Computed values

Calculations on Ni$_7$MnO$_8$ (Fm-3m) with r²SCANh yield a net magnetization of 0.19 Bohr magnetons per atom.
With G0W0 from r²SCAN, we obtain for Cs$_6$Li$_5$AlAs$_2$Te$_2$Se$_2$ (Pccm) a computed E$_g$^QP (G₀W₀) of 2.95 eV.
Calculations on Hf$_2$TaSi$_2$ (P4/mbm) with DFT-r2SCAN yield a D$_{calc}$ of 11.54 g cm⁻³, a signed distance to the hull of all other phases (positive above) of -27 meV per atom, an E$_{coh}$ per atom of 6.84 eV atom⁻¹ and an electronic DOS g(E$_F$) of 0.31 per eV per atom.
Calculations on the (0001) surface plane of CoNi (R-3m) with DFT-r2SCAN yield a work function φ of 4.78 eV.
With DFT-r2SCAN, we obtain for Ca$_2$C$_3$ (Pa-3) a formation energy of -0.26 eV atom⁻¹.
Calculations on Li$_2$Al$_2$TiSi$_3$O$_{12}$ (P1) with DFT-r2SCAN yield a computed VBM–CBM gap of 3.47 eV.
With DFT-r2SCAN, we obtain for Ag2AuF (R3m) (remark: +0.09 eV on another face) a ΔE$_{ad}$(H$_2$O) − ΔE$_{ad}$(NH$_3$) from DFT with r²SCAN of 0.58 eV.
With DFT-r2SCAN, we obtain for Li$_{47}$TcO$_{23}$N (Pm) (remark: the magnetic order is undecided) a net magnetization of 0.01 Bohr magnetons per atom.